First-principles data

Compound  Case  Method  Remark  Result
N on O's site in amorphous InGaZnO4 (cooled at 3 K/ps)  at an O site originally bonded to Zn at 1.99 Å, In at 2.03 Å, In at 2.05 Å  HISS  a learned potential made the glass; not checked against measurements, and a related check on crystals missed; a single hole may be bound too weakly; one site in one model  (+1/0) donor level below the conduction band 1.69 eV; (0/−1) acceptor level below the conduction band 0.94 eV; (+1/0) donor level above the valence band 1.97 eV; (0/−1) acceptor level above the valence band 2.72 eV
N on O's site in amorphous In-Zn oxide (In:Zn = 5:1)  at an O site originally bonded to Zn at 1.86 Å, Zn at 1.98 Å, In at 2.04 Å  HSE06  a learned potential made the glass; not checked against measurements, and a related check on crystals missed; the RPA puts such levels lower in energy; one site in one model  (+1/−1) transition level below the conduction band -0.01 eV
an O vacancy in amorphous In-Ga oxide (In:Ga = 1:1)  180-atom sample no. 7  HISS  a learned potential made the glass; not checked against measurements; corrected for the glass's own relaxation  defect level +2/0 below EC (positive = below the CBM), with each charge state at its minimum-energy site 0.07 eV
potassium ad-atom on a free-standing single sheet of hexagonal BN  -  dielectric-dependent range-separated hybrid r²SCAN  the conduction band edge is a weakly bound state; such values missed their lab check  (+1/0) donor level below the conduction band 3.17 eV
N on O's site in amorphous In-Ga oxide (In:Ga = 1:2)  at an O site originally bonded to Ga at 1.94 Å, Ga at 1.97 Å, In at 2.19 Å  HSE06 (relaxed in HSE06)  a learned potential made the glass; not checked against measurements, and a related check on crystals missed; the RPA puts such levels lower in energy; one site in one model  (+1/−1) transition level below the conduction band 1.01 eV
N-for-O substitution in amorphous In-Zn oxide with 1 In to every 1 Zn  on O site, pre-defect bond distances to Zn/In/In = 1.95/2.05/2.11 Å  HSE06 (relaxed in HSE06)  a learned potential made the glass; not checked against measurements, and a related check on crystals missed; the RPA puts such levels lower in energy; one site in one model  (+1/−1) transition level below the conduction band 0.28 eV
interstitial O in amorphous Ga-Zn oxide (Ga:Zn = 1:5)  mean over sites  HSE06 (relaxed in HSE06)  a learned potential made the glass; not checked against measurements, and a related check on crystals missed; the RPA puts such levels lower in energy  (0/−2) transition level below the conduction band 1.14 eV
V_O in a-In-Ga-Zn-O (In:Ga:Zn = 2:1:3)  simulation cell of 162 atoms, sample ID 7  DD-PBE0  a learned potential made the glass; not checked against measurements  defect level +2/0 below EC (positive = below the CBM), with each charge state at its minimum-energy site 0.12 eV
F on O's site in amorphous In-Ga-Zn oxide (In:Ga:Zn = 2:1:1)  at an O site originally bonded to Ga at 1.83 Å, Ga at 1.88 Å, In at 2.12 Å  HSE06 (relaxed in HSE06)  a learned potential made the glass; not checked against measurements; one site in one model  (+1/−1) transition level below the conduction band -0.81 eV
V_O in amorphous In-Ga-O (In:Ga = 3:1 at. ratio)  simulation cell of 180 atoms, sample ID 4  DD-PBE0  a learned potential made the glass; not checked against measurements  defect level +2/0 below EC (positive = below the CBM), with each charge state at its minimum-energy site -0.13 eV
F-for-O substitution in amorphous Ga-Zn oxide with 5 Ga to every 1 Zn  O site, d(Ga–O) = 1.81, 1.87, 1.96 Å in the defect-free cell  HISS  a learned potential made the glass; not checked against measurements; one site in one model; includes a lasting rearrangement of the glass  (+1/−1) transition level below the conduction band 0.21 eV
O-site N dopant in amorphous InGaZnO (In/Ga/Zn = 10/1/1)  where the host O had one 2.03 Å bond to Zn and three bonds to In of 2.13, 2.16 and 2.37 Å  DD-PBE0  a learned potential made the glass; not checked against measurements, and a related check on crystals missed; a single hole may be bound too weakly; one site in one model  (0/−1) acceptor level below the conduction band 0.95 eV; (0/−1) acceptor level above the valence band 1.74 eV
interstitial O in amorphous Ga2O3  at a site where it rests at charge 0 as a peroxide ion, with O bonded to Ga at 1.95 Å, Ga at 1.97 Å, and O bonded to Ga at 1.91 Å, Ga at 2.03 Å  r2SCAN  a learned potential made the glass; not checked against measurements, and a related check on crystals missed; a single hole may be bound too weakly; one site in one model  (0/−1) acceptor level below the conduction band 1.40 eV; (−1/−2) double acceptor level below the conduction band 1.49 eV; (0/−1) acceptor level above the valence band 1.01 eV; (−1/−2) double acceptor level above the valence band 0.92 eV
interstitial O in amorphous In2O3  at a site where it rests at charge 0 as a peroxide ion, with O bonded to In at 2.13 Å, In at 2.32 Å, and O bonded to In at 2.18 Å, In at 2.20 Å, In at 2.47 Å  HSE06  a learned potential made the glass; not checked against measurements, and a related check on crystals missed; the RPA puts such levels lower in energy; one site in one model  (0/−2) transition level below the conduction band 0.97 eV
F-for-O substitution in amorphous In-Ga oxide with 2 In to every 1 Ga  O site, d(O–In) = 2.08, 2.14, 2.15, 2.40 Å in the pristine structure  HISS  a learned potential made the glass; not checked against measurements; one site in one model  (+1/−1) transition level below the conduction band -1.18 eV
O-site F dopant in amorphous InGaZnO (In/Ga/Zn = 4/1/1)  on O site, pre-defect bond distances to Ga/In/In = 1.82/2.11/2.17 Å  HISS  a learned potential made the glass; not checked against measurements; one site in one model  (+1/−1) transition level below the conduction band -1.32 eV
O_i defect in amorphous In-Ga-Zn oxide, cation ratio In:Ga:Zn = 3:1:1  mean across sites  HSE06 (relaxed in HSE06)  a learned potential made the glass; not checked against measurements, and a related check on crystals missed; the RPA puts such levels lower in energy  (0/−2) transition level below the conduction band 0.64 eV
O-site N dopant in amorphous InGaZnO (In/Ga/Zn = 1/1/4)  oxygen site, original nearest neighbors: Ga 1.83 Å, Zn 1.98 Å, In 2.05 Å  DD-PBE0  a learned potential made the glass; not checked against measurements, and a related check on crystals missed; one site in one model  (+1/−1) transition level below the conduction band 0.90 eV; (+1/−1) transition level above the valence band 2.27 eV
O-site N dopant in amorphous InGaZnO (In/Ga/Zn = 2/3/1)  O site, d(Ga–O) = 1.81, 1.87 Å and d(In–O) = 2.25 Å in the defect-free cell  r2SCAN  a learned potential made the glass; not checked against measurements, and a related check on crystals missed; a single hole may be bound too weakly; one site in one model  (+1/0) donor level below the conduction band 0.90 eV; (0/−1) acceptor level below the conduction band 1.13 eV; (+1/0) donor level above the valence band 0.59 eV; (0/−1) acceptor level above the valence band 0.36 eV
H_i defect in amorphous In-Ga-Zn oxide, cation ratio In:Ga:Zn = 1:3:2  sample mean  r2SCAN  a learned potential made the glass; not checked against measurements; the RPA puts such levels lower in energy  energy below the CB edge at which the formation energies of the most stable +1 site and the most stable -1 site cross (hydride only for charge -1) -0.80 eV
N-for-O substitution in amorphous In-Zn oxide with 1 In to every 5 Zn  O site, d(O–Zn) = 1.94, 1.96, 1.96, 2.03 Å in the pristine structure  DD-PBE0  a learned potential made the glass; not checked against measurements, and a related check on crystals missed; a single hole may be bound too weakly; one site in one model  (+1/0) donor level below the conduction band 1.09 eV; (0/−1) acceptor level below the conduction band 1.15 eV; (+1/0) donor level above the valence band 1.81 eV; (0/−1) acceptor level above the valence band 1.75 eV
O at an interstitial site in amorphous Ga-Zn oxide (Ga:Zn = 1:2 at. ratio)  at a site where it rests at charge 0 as a peroxide ion, with O bonded to Zn at 1.97 Å, Ga at 2.21 Å, Zn at 2.24 Å, and O bonded to Zn at 1.93 Å, Zn at 2.00 Å  HSE06 (relaxed in HSE06)  a learned potential made the glass; not checked against measurements, and a related check on crystals missed; one site in one model  (0/−1) acceptor level below the conduction band 0.82 eV; (0/−1) acceptor level above the valence band 1.97 eV
O-site N dopant in amorphous InGaZnO (In/Ga/Zn = 3/2/1)  oxygen site, original nearest neighbors: Ga 1.82 Å, Zn 1.88 Å, In 2.14 Å  HISS  a learned potential made the glass; not checked against measurements, and a related check on crystals missed; one site in one model  (+1/−1) transition level below the conduction band 0.26 eV; (+1/−1) transition level above the valence band 3.12 eV
one H sitting in an O vacancy of amorphous In-Zn oxide having In:Zn = 2:1  mean across sites  HISS  a learned potential made the glass; not checked against measurements; leaves out sites that trap nothing, so probably too deep for the whole film; some of its traps are shallow in r2SCAN, and may ionise in a larger cell  (+1/−1) transition level below the conduction band -0.82 eV; depth of the ε(+1/-1) transition level below the CBM, after any downhill hop at each charge -0.95 eV
O_i defect in amorphous In-Ga-Zn oxide, cation ratio In:Ga:Zn = 3:1:2  site of a peroxide dumbbell at defect charge 0, one O lying 2.16 Å from Zn and 2.21 and 2.40 Å from two In, its partner 2.12 and 2.25 Å from two In  r2SCAN  a learned potential made the glass; not checked against measurements, and a related check on crystals missed; the RPA puts such levels lower in energy; one site in one model; includes a lasting rearrangement of the glass  (0/−2) transition level below the conduction band 0.74 eV
interstitial O₂ molecule in a-InZnO with In:Zn = 1:3  site beside a cavity, triplet O₂ when q = 0, metal-bonded through only one O, O–Zn bond length 2.30 Å  HSE06 (relaxed in HSE06)  a learned potential made the glass; not checked against measurements, and a related check on crystals missed; one site in one model  (0/−2) transition level below the conduction band 0.48 eV; (0/−1) acceptor level below the conduction band 0.60 eV; (−1/−2) double acceptor level below the conduction band 0.37 eV
O_i defect in amorphous In-Ga-Zn oxide, cation ratio In:Ga:Zn = 1:2:1  site of a peroxide dumbbell at defect charge 0, one O lying 1.89 Å from Ga and 2.09 Å from Zn, its partner 2.03 Å from Zn and 2.16 Å from In  DD-PBE0  a learned potential made the glass; not checked against measurements, and a related check on crystals missed; a single hole may be bound too weakly; one site in one model; a lower form of another sort isn't counted  (0/−1) acceptor level below the conduction band 0.71 eV; (−1/−2) double acceptor level below the conduction band 2.43 eV; (0/−1) acceptor level above the valence band 3.24 eV; (−1/−2) double acceptor level above the valence band 1.52 eV
N-for-O substitution in amorphous Ga-Zn oxide with 1 Ga to every 1 Zn  on O site, pre-defect bond distances to Ga/Zn/Zn = 1.80/1.85/1.96 Å  HSE06 (relaxed in HSE06)  a learned potential made the glass; not checked against measurements, and a related check on crystals missed; the RPA puts such levels lower in energy; one site in one model  (+1/−1) transition level below the conduction band 1.27 eV
V_O in a-In-Ga-Zn-O (In:Ga:Zn = 5:1:6)  simulation cell of 162 atoms, sample ID 5  DD-PBE0  a learned potential made the glass; not checked against measurements  defect level +2/0 below EC (positive = below the CBM), with each charge state at its minimum-energy site -0.01 eV